Simulation summary

When Mg3Y6Al2In (space group Immm) (sheared by +4.5% between the [010] and [001] axes) is calculated with DFT-PBEsol, the density of electronic states g(E) within roughly 0.4 eV on either side of the Fermi level is 0.636 states/eV per atom, the E_strain is 9.517 meV/atom and the shear stress is 2.731 GPa.

When ordered Sn0.125Ge0.25Si0.625 (space group I-42m) is calculated with r²SCAN50, the calculated energy gap is 2.91 eV.

When TaMoCo4 (space group F-43m) (with the lattice vectors of HfMoCo4) is calculated with r²SCAN+rVV10, the net spin moment is 1.24 μB/atom.

When Ti3TaN (space group Pm-3m) is calculated with DFT-HSE06, the lowest zone-center optical phonon frequency (negative if imaginary) is 184.7 1/cm.

When SnGe3O8 (space group P2/m) is calculated with DFT-PBEsol (remark: without LO-TO splitting), the ω_max(Γ) is 794 1/cm.

When Mg2Hg2Zn3Te7 (space group R3m) is calculated with DFT-PBEsol, the C13 is 28.03 GPa, the C33 is 73.63 GPa, the C44 is 13.31 GPa, the isotropic Poisson ratio (VRH) is 0.335, the aggregate compressional wave velocity VP is 3.306 km/s and the polycrystalline transverse sound velocity is 1.646 km/s.

We ran MEAM (force field) on Cr3Co (space group Pmmm) and found that its K0 is 191 GPa.

We ran MACE-MPA-0 (machine-learned potential) on CaNi3ZnAl (space group P2/m) and found that its V/N is 15.2 Å^3/atom.

We ran DFT-r2SCAN on Ag3AlB8 (space group P6/mmm) and found that its V/N is 10.0 Å^3/atom.

We ran DFT-HSE06 on BaInFeF6 (space group P3m1) and found that its lowest zone-center optical phonon frequency (negative if imaginary) is -28.97 1/cm.

We ran PBEsol+DMFT on Cu2ZnO4 (space group I41/amd) and found that its highest long-lived on-site d-electron moment in the paramagnetic (PM) phase is 0.020 Bohr magnetons and its highest instantaneous on-site magnetic moment of the d electrons is 0.834 Bohr magnetons.

We ran DFT-HSE06 on CrSi2 (space group Fddd) (+1% biaxial strain in the (001) plane) and found that its longest Si bond length in the first coordination shell is 2.555 angstrom and its perpendicular strain ε⊥ along the (001) normal is -0.886 %.